Computed values

Y2ScZn in P4mm by OFR2 → density of states within about 0.2 eV of the Fermi level 1.175 states/eV per atom, mean Fermi velocity 2.049 10⁵ m/s
β-AgMgSb in P4/nmm, No. 129, (100)-plane biaxial strain: +2.25% by SCAN+rVV10 → density of states within about 0.2 eV of the Fermi level 0.125 states/eV per atom, energy relative to the unstrained cell 8.040 meV/atom, mean in-plane stress, positive in tension 2.438 GPa
CNbSnTi in P-6m2, No. 187 by LDA (VWN) → density of states within about 0.2 eV of the Fermi level 0.601 states/eV per atom
AsCuFSr in P4/nmm, No. 129 by HSE06 hybrid DFT → density of states within about 0.2 eV of the Fermi level 0.296 states/eV per atom
AlB2-type B2Zr in P6/mmm, No. 191, +4.5% [0001]/[1-100] shear strain by WC → density of states within about 0.2 eV of the Fermi level 0.108 states/eV per atom
AgCuInSc in F-43m, No. 216, (001)-plane biaxial strain: +2% by AM05 → density of states within about 0.2 eV of the Fermi level 0.378 states/eV per atom, mean Fermi velocity 5.858 10⁵ m/s, energy relative to the unstrained cell 4.098 meV/atom, mean in-plane stress, positive in tension 1.754 GPa
C2N3Ta2V3 in P-6m2, No. 187 by vdW-DF-cx → density of states within about 0.2 eV of the Fermi level 0.526 states/eV per atom
F6KRh in R-3, No. 148, pressure: 15 GPa by GGA-PBEsol → density of states within about 0.2 eV of the Fermi level 0.646 states/eV per atom, spin polarisation near the Fermi level -99.14 %, largest spin moment on one atom 0.977 μB
Sc4CS2 in Cmmm by HSE03 → density of states within about 0.2 eV of the Fermi level 0.406 states/eV per atom
AgCuSn in I4/mmm, No. 139 by LDA (VWN) → density of states within about 0.2 eV of the Fermi level 0.324 states/eV per atom
Sr2CuO2F2 in I4/mmm by DFT-LDA → density of states within about 0.2 eV of the Fermi level 0.102 states/eV per atom
Hf2IrMn3 in R-3m, No. 166, (11-20)-plane biaxial strain: -3% by HSE06 hybrid DFT (remark: not the ground state) → density of states within about 0.2 eV of the Fermi level 0.370 states/eV per atom, spin polarisation near the Fermi level 5.01 %, largest spin moment on one atom 3.686 μB
CrNi3 in Pm-3m, No. 221, with the lattice vectors of CrIr3 by WC → density of states within about 0.2 eV of the Fermi level 1.664 states/eV per atom, mean Fermi velocity 1.686 10⁵ m/s, spin polarisation near the Fermi level 83.94 %, largest spin moment on one atom 2.640 μB
Co3Fe2Ge in P-3m1, No. 164, uniaxial strain ε = -2% along [0001] by r2SCAN meta-GGA → density of states within about 0.2 eV of the Fermi level 0.240 states/eV per atom, spin polarisation near the Fermi level 21.80 %, largest spin moment on one atom 3.140 μB, energy relative to the unstrained cell 5.302 meV/atom, uniaxial stress, positive in tension -7.488 GPa
VPd2Ag in P4/mmm by HISS → density of states within about 0.2 eV of the Fermi level 0.515 states/eV per atom, mean Fermi velocity 6.316 10⁵ m/s
Nb2Os in P-3m1 by MS2 → density of states within about 0.2 eV of the Fermi level 0.416 states/eV per atom